Within PBEsol, Mn<sub>4</sub>Fe<sub>8</sub>NiPt (C2, #5) (remark: doubtful) is found to have a density of states N(E) averaged over approximately E<sub>F</sub> ± 0.4 eV of 1.241 states/eV per atom, a spin polarization around the Fermi energy of 0.18 % and a maximum local spin moment of 1.735 μ_B.

Within PBEsol, Nb<sub>2</sub>Mo<sub>2</sub>CN<sub>3</sub> (P3m1, #156) is found to have a density of states N(E) averaged over approximately E<sub>F</sub> ± 0.2 eV of 0.402 states/eV per atom.

Within rVV10, C9H7N3OTe (P-1) is found to have a minimum optical phonon frequency ω<sub>min</sub> at the Γ point (imaginary modes negative) of 43.64 cm^-1.

Within HSE06, NbCo6Ni5 (Cmmm) is found to have a computed band gap of 0.00 eV.

ZrS<sub>2</sub>I<sub>2</sub> (P-1, #2) (biaxially strained by +1.5% in the (001) plane, cell otherwise fixed) was studied in rev-vdW-DF2, where its strain energy equals 2.544 meV per atom and its avg. in-plane stress (+ = tension) equals 0.934 GPa.

Ag7Al (Fmmm) was studied in rev-vdW-DF2 (remark: doubtful: it includes the strain energy of another functional's geometry), where its formation enthalpy equals -0.03 eV/atom.

As measured, Fe0.5Ni0.5 (alloy, Fm-3m) has an ordered moment of 2.6 μB (for Fe, neutron diffraction and magnetometry). Within r²SCAN, FeNi (R-3m, #166) is found to have a density of states N(E) averaged over approximately E<sub>F</sub> ± 0.2 eV of 0.929 states/eV per atom, a ⟨v<sub>F</sub>⟩ of 3.588 10⁵ m/s, a spin polarization around the Fermi energy of -71.05 % and a maximum local spin moment of 2.840 μ_B.

Within PBEsol+D3, CuH (copper(I) hydride) (P6<sub>3</sub>mc, #186) (biaxially strained by -1.2% in the (0001) plane) is found to have a harmonic average of the effective mass of holes over crystal directions of 0.450 m0.